DFT results

amorphous Al<sub>2</sub>O<sub>3</sub> surface with an OH density of 7.2 nm⁻², reaction O-H* + CoCp(CO)2 → O-Co(CO)2* + CpH (CoCp(CO)2 = dicarbonyl(cyclopentadienyl)cobalt), surface cell area 1.11 nm², p = 10 Pa by transition-state theory on optB88-vdW//r²SCAN+rVV10 (remark: r2SCAN+rVV10 missed its lab check on sticking probabilities; includes a surface proton's move; one patch of a glass that a learned potential made; the slab has a lower form) -> log10 of the net rate per site in s⁻¹, ignoring competing reactions (150 °C) -4.6, log10 of the net rate per site in s⁻¹, ignoring competing reactions (250 °C) -3.9, log10 of the net rate per site in s⁻¹, ignoring competing reactions (350 °C) -3.5, log10 of the net rate per site in s⁻¹, ignoring competing reactions (450 °C) -3.1
amorphous SiO<sub>2</sub> surface with an OH density of 4.1 nm⁻², reaction O-[C5H13O2Si]* + Hf(NEtMe)4 → O-Hf(NEtMe)3* + [C5H13O2Si]NEtMe (Hf(NEtMe)4 = tetrakis(ethylmethylamido)hafnium) at a full inhibitor layer of trimethoxy(propyl)silane (bound by Si(nPr)(OMe)3 + H* → SiC5H13O2* + CH4O; 2.8 per nm²), less one molecule per cell,, surface cell area 1.45 nm², p = 10 Pa by transition-state theory on optB88-vdW//r²SCAN+rVV10 (remark: not checked against measurements; crowded by its periodic images; one patch of a glass that a learned potential made; the slab has a lower form; with estimated vibrations) -> log10 of the net rate per site in s⁻¹, ignoring competing reactions (150 °C) -20.9, log10 of the net rate per site in s⁻¹, ignoring competing reactions (250 °C) -16.9, log10 of the net rate per site in s⁻¹, ignoring competing reactions (350 °C) -15.4
bare tungsten(110), reaction Hf(NO3)4 → HfN4O12* (with its ring open) at a full inhibitor layer of (dimethylamino)trimethylsilane (bound by SiMe3(NMe2) → SiC5H14N* + ½ H2; 2.0 per nm²), surface cell area 1.48 nm², p = 10 Pa by transition-state theory on optB88-vdW//r²SCAN+rVV10 (remark: not checked against measurements; an upper limit; other bonds change too; the adsorbed precursor is ionized, so this holds only at about one per cell; the inhibitors move aside, over an unknown barrier; with estimated vibrations) -> log10 of the net rate per site in s⁻¹, ignoring competing reactions (150 °C) 4.1, log10 of the net rate per site in s⁻¹, ignoring competing reactions (250 °C) 4.0, log10 of the net rate per site in s⁻¹, ignoring competing reactions (350 °C) 4.0
bare ruthenium(0001), reaction MoO2Cl2 → MoO2Cl* + Cl* at a full inhibitor layer of 3-hexyne (bound by hexyne → C6H9* + ½ H2; 3.2 per nm²), less one molecule per cell,, surface cell area 1.57 nm², p = 10 Pa by transition-state theory on optB88-vdW//r²SCAN+rVV10 (remark: not checked against measurements; from a constrained structure, not a true saddle; the top may be a constrained point on the way into the layer; with estimated vibrations) -> log10 of the net rate per site in s⁻¹, ignoring competing reactions (250 °C) 2.9, log10 of the net rate per site in s⁻¹, ignoring competing reactions (400 °C) 2.1, log10 of the net rate per site in s⁻¹, ignoring competing reactions (550 °C) -0.4
amorphous TiO<sub>2</sub> surface with an OH density of 4.1 nm⁻², reaction Hf(OiPr)4 → Hf(OiPr)3* + OiPr* (Hf(OiPr)4 = tetraisopropoxohafnium), surface cell area 1.46 nm², p = 10 Pa by transition-state theory on ωB97M-V//r²SCAN+rVV10 (remark: r2SCAN+rVV10 missed its lab check on sticking probabilities; a lower path may exist; one patch of a glass that a learned potential made; the product can fall back, so it assumes a further step that takes 1 s) -> log10 of the net rate per site in s⁻¹, ignoring competing reactions (150 °C) -6.2, log10 of the net rate per site in s⁻¹, ignoring competing reactions (250 °C) -4.7, log10 of the net rate per site in s⁻¹, ignoring competing reactions (350 °C) -3.7, log10 of the net rate per site in s⁻¹, ignoring competing reactions (450 °C) -3.0
bare Co(0001), reaction Hf(NMe2)4 → C8H23HfN4* + H* (by C-H scission; Hf(NMe2)4 = tetrakis(dimethylamido)hafnium) at a full inhibitor layer of butanethiol (bound by BuSH → C4H9S* + ½ H2; 6.1 per nm²), 1.47 nm² cell, gas at 10 Pa by transition-state theory on rev-vdW-DF2//r²SCAN+rVV10 (remark: not checked against measurements; a surface atom is drawn up, over an unknown barrier; from a constrained structure, not a true saddle; the final products' energy is unknown; with estimated vibrations) -> log10 of the net rate per site in s⁻¹, ignoring competing reactions (150 °C) -65.8, log10 of the net rate per site in s⁻¹, ignoring competing reactions (250 °C) -54.3, log10 of the net rate per site in s⁻¹, ignoring competing reactions (350 °C) -46.4
hydroxylated monoclinic ZrO2(-111), with 4.5 bridging OH per nm², reaction O-H* + Hf(NO3)4 → O-Hf(NO3)3* + HNO3, 1.33 nm² cell, gas at 10 Pa by transition-state theory on rev-vdW-DF2//r²SCAN+rVV10 (remark: this method missed its lab check on sticking probabilities; a higher saddle may lie on the way; a lower path may exist; includes a rearrangement of the surface; the adsorbed molecule has a nearly broken bond; the saddle may be that of another motion) -> log10 of the net rate per site in s⁻¹, ignoring competing reactions (150 °C) -8.1, log10 of the net rate per site in s⁻¹, ignoring competing reactions (250 °C) -3.0, log10 of the net rate per site in s⁻¹, ignoring competing reactions (350 °C) 0.2, log10 of the net rate per site in s⁻¹, ignoring competing reactions (450 °C) 2.1
clean (100) surface of TiN, reaction MoO2Br2 → MoO2Br* + Br* at a full inhibitor layer of bis(dimethylamino)dimethylsilane (bound by SiMe2(NMe2)2 → SiC4H12N* + C2H6N*; 1.1 per nm²), surface cell area 1.78 nm², p = 10 Pa by transition-state theory on optB88-vdW//r²SCAN+rVV10 (remark: not checked against measurements; from a constrained structure, not a true saddle; the product can fall back, so it assumes a further step that takes 1 s; with estimated vibrations) -> log10 of the net rate per site in s⁻¹, ignoring competing reactions (250 °C) 2.2, log10 of the net rate per site in s⁻¹, ignoring competing reactions (400 °C) 2.0, log10 of the net rate per site in s⁻¹, ignoring competing reactions (550 °C) 1.8
amorphous WO3 with 4.1 OH per nm² (a model of tungsten's native oxide), reaction RuCp2 → Ru(C5H5)* + C5H5* (RuCp2 = bis(cyclopentadienyl)ruthenium), 1.46 nm² cell, gas at 10 Pa by transition-state theory on r²SCAN+rVV10 (remark: this method missed its lab check on sticking probabilities; an upper limit; from a constrained structure, not a true saddle; one patch of a glass that a learned potential made; the product can fall back, so it assumes a further step that takes 1 s; with estimated vibrations) -> log10 of the net rate per site in s⁻¹, ignoring competing reactions (150 °C) -33.6, log10 of the net rate per site in s⁻¹, ignoring competing reactions (250 °C) -29.6, log10 of the net rate per site in s⁻¹, ignoring competing reactions (350 °C) -26.9, log10 of the net rate per site in s⁻¹, ignoring competing reactions (450 °C) -25.0
a-Si<sub>3</sub>N<sub>4</sub> with 4.3 NH<sub>2</sub>/nm² and 4.3 NH/nm², reaction C5HF6O2* + H2O → Hhfac + OH* at a full inhibitor layer of hexafluoroacetylacetone (enol) (bound by Hhfac + NH2* → C5HO2F6* + NH3; 1.7 per nm²), surface cell area 1.16 nm², p = 10 Pa by transition-state theory on ωB97M-V//r²SCAN+rVV10 (remark: r2SCAN+rVV10 missed its lab check on layers' densities and losses; its edge-sharing tetrahedra may be unusually reactive; one patch of a glass that a learned potential made; the slab has a lower form) -> log10 of the net rate per site in s⁻¹, ignoring competing reactions (150 °C) -12.5, log10 of the net rate per site in s⁻¹, ignoring competing reactions (250 °C) -10.1, log10 of the net rate per site in s⁻¹, ignoring competing reactions (350 °C) -8.5, log10 of the net rate per site in s⁻¹, ignoring competing reactions (450 °C) -7.3
hydroxylated hexagonal La2O3(0001), with 10.0 OH per nm², reaction SiMe3(NMe2) → SiMe3* + NMe2* (with further changes of bonds; SiMe3(NMe2) = (dimethylamino)trimethylsilane), 1.20 nm² cell, gas at 10 Pa by transition-state theory on HSE06-D3(BJ)//r²SCAN+rVV10 (remark: r2SCAN+rVV10 missed its lab check on sticking probabilities; other bonds change too; the slab has a lower form; the surface has many forms, and lower ones may exist; with estimated vibrations) -> log10 of the net rate per site in s⁻¹, ignoring competing reactions (150 °C) -5.0, log10 of the net rate per site in s⁻¹, ignoring competing reactions (250 °C) -4.7, log10 of the net rate per site in s⁻¹, ignoring competing reactions (350 °C) -4.5, log10 of the net rate per site in s⁻¹, ignoring competing reactions (450 °C) -4.3
bare molybdenum(110), reaction [C4H10N]* + MoCl5 → Cl* + [C4H10N]MoCl4* at a full inhibitor layer of butylamine (bound by BuNH2 → C4H10N* + ½ H2; 5.9 per nm²), less one molecule per cell,, surface cell area 1.54 nm², p = 10 Pa by transition-state theory on r²SCAN+rVV10 (remark: not checked against measurements; from a constrained structure, not a true saddle; the adsorbed precursor is ionized, so this holds only at about one per cell; the top may be a constrained point on the way into the layer; with estimated vibrations) -> log10 of the net rate per site in s⁻¹, ignoring competing reactions (250 °C) 4.1, log10 of the net rate per site in s⁻¹, ignoring competing reactions (400 °C) 4.1, log10 of the net rate per site in s⁻¹, ignoring competing reactions (550 °C) 4.0
H-capped silicon (100)-(2×1) surface, one H on each atom of the dimers, reaction Ru(C6H6)(chd) → RuC12H14(H)* (in which its Ru-C bond parts, with what it took from the surface in brackets; Ru(C6H6)(chd) = (benzene)(1,3-cyclohexadiene)ruthenium), surface cell area 1.18 nm², p = 10 Pa by transition-state theory on rev-vdW-DF2//r²SCAN+rVV10 (remark: this method missed its lab check on sticking probabilities; a lower path may exist; the product can fall back, so it assumes a further step that takes 1 s; with estimated vibrations) -> log10 of the net rate per site in s⁻¹, ignoring competing reactions (150 °C) -11.4, log10 of the net rate per site in s⁻¹, ignoring competing reactions (250 °C) -12.1, log10 of the net rate per site in s⁻¹, ignoring competing reactions (350 °C) -12.6, log10 of the net rate per site in s⁻¹, ignoring competing reactions (450 °C) -12.9
OH-covered Cu<sub>2</sub>O(100) (5.6 bridging OH per nm²), a model for native Cu oxide, reaction O-H* + Ru(C6H6)(chd) → O-Ru(chd)(C6H6·H)* (Ru(C6H6)(chd) = (benzene)(1,3-cyclohexadiene)ruthenium), surface cell area 1.43 nm², p = 10 Pa by transition-state theory on rev-vdW-DF2//r²SCAN+rVV10 (remark: this method missed its lab check on sticking probabilities; a lower path may exist; the product can fall back, so it assumes a further step that takes 1 s; with estimated vibrations) -> log10 of the net rate per site in s⁻¹, ignoring competing reactions (150 °C) -19.3, log10 of the net rate per site in s⁻¹, ignoring competing reactions (250 °C) -18.2, log10 of the net rate per site in s⁻¹, ignoring competing reactions (350 °C) -17.4, log10 of the net rate per site in s⁻¹, ignoring competing reactions (450 °C) -16.8
(3 NH<sub>2</sub> + 1 NH<sub>3</sub>) per 4 top Al atoms on AlN(0001), reaction BuPO3H2 → PC4H10O3* + H* (BuPO3H2 = butylphosphonic acid), surface cell area 1.00 nm², p = 10 Pa by transition-state theory on ωB97M-V//r²SCAN+rVV10 (remark: r2SCAN+rVV10 missed its lab check on sticking probabilities; no saddle was found; the polar slab has an unscreened field; the product can fall back, so it assumes a further step that takes 1 s) -> log10 of the net rate per site in s⁻¹, ignoring competing reactions (150 °C) 1.3, log10 of the net rate per site in s⁻¹, ignoring competing reactions (250 °C) -2.0, log10 of the net rate per site in s⁻¹, ignoring competing reactions (350 °C) -4.2, log10 of the net rate per site in s⁻¹, ignoring competing reactions (450 °C) -5.8
amorphous HfO<sub>2</sub> surface with an OH density of 6.7 nm⁻², reaction O-H* + Ru(dmpd)2 → O-Ru(dmpd)* + Hdmpd (Ru(dmpd)2 = bis(2,4-dimethylpentadienyl)ruthenium), surface cell area 1.19 nm², p = 10 Pa by transition-state theory on ωB97M-V//r²SCAN+rVV10 (remark: r2SCAN+rVV10 missed its lab check on sticking probabilities; an approximate top, which may be no true saddle; one patch of a glass that a learned potential made; the saddle may be that of another motion) -> log10 of the net rate per site in s⁻¹, ignoring competing reactions (150 °C) -7.0, log10 of the net rate per site in s⁻¹, ignoring competing reactions (250 °C) -3.3, log10 of the net rate per site in s⁻¹, ignoring competing reactions (350 °C) -2.2, log10 of the net rate per site in s⁻¹, ignoring competing reactions (450 °C) -2.1